When tetragonal Ba₂TeO (P4/mmm) is calculated with PBEsol+D3(BJ) (remark: doubtful: it includes the strain energy of another functional's geometry), the formation energy referenced to the Fm3̄m phases of BaO and BaTe is 545.1 meV atom⁻¹.

We ran DFT (r2SCAN) on monoclinic CsKAuSb (P2₁/m) and found that its mean interatomic distance between gold and its 2 nearest neighbouring atoms is 2.657 Å.

We ran DFT-PBEsol on orthorhombic SrPb₂F₆ (Immm) and found that its elastic Debye temperature θD is 259.6 K.

We ran hybrid DFT (HSE06) on monoclinic Ni₃Sn₄ (C2/m) (remark: without LO-TO splitting) and found that its highest-frequency Γ mode without LO–TO splitting is 245 1/cm.

We ran N12 on AuRhO2 (P63/mmc) and found that its elastic Debye temperature θD is 320.4 K.

We ran DFT-PBEsol on cubic MnPt₂Ga (Fm3̄m) (remark: without LO-TO splitting) and found that its highest-frequency Γ mode without LO–TO splitting is 218 1/cm.

When α-V₂O₅ ([010]–[100] shear strain: +1.5%) is calculated with HSE06+BSE, the ground-state direct-exciton binding energy is 1.208 eV and the excitation energy of the lowest-lying bright excitonic state is 2.983 eV.

We ran DFT-PBEsol on cubic MgHfIrAl (F4̄3m) (remark: without LO-TO splitting) and found that its highest-frequency Γ mode without LO–TO splitting is 340 1/cm.

When trigonal NbRuMo (P3m1) is calculated with SevenNet-l3i5 (machine-learned potential), the min. optical phonon freq. at Γ (imag. as negative) is 65.59 1/cm.

When cubic CsRbZnSe (F4̄3m) is calculated with DFT (r2SCAN), the electron effective mass m* is 0.37 m_0.

When monoclinic Cu₂In₂S₃Te (C2) ([100]–[010] shear strain: +1.2%) is calculated with hybrid DFT (HSE06), the theoretical bandgap is 1.16 eV.

When CuLa2N2 (I4/mmm) is calculated with DFT-PBEsol, the theoretical bandgap is 0.00 eV.